Computed values

α-cristobalite SiO₂(101) surface with 2.4 OSi(CH3)3 and 2.4 OH groups per nm², C atom (bonded to 3 H and In; one of 3 alike) of intact adsorbed InMe3, coverage 0.61 per nm² | r²SCAN ΔSCF on r²SCAN+rVV10 geometries (remark: not checked against measurements; one of several forms of this termination) | C 1s core-electron binding energy shift (ΔCEBE) from C attached to 3 H and one In in gaseous Me3In -1.44 eV | initial-state part of the C 1s shift (relative to C bonded to 3 H and In in gaseous InMe3) -0.50 eV | final-state (screening) part of the C 1s shift (relative to C bonded to 3 H and In in gaseous InMe3) -0.94 eV